Calculated properties

rev-vdW-DF2 gives an ordered monolayer of the carboxylic acid C13H10O2 (R-COOH → RCOO* + ½ H2, R = biphenyl-4-yl) on clean Ir(111) single-crystal surface (5.24 molecules per square nanometre, with 2 in the computational cell) (remark: this kind of calculation missed its lab check; such changes were mostly too negative) a work function difference (coated minus uncoated) of -2.51 eV.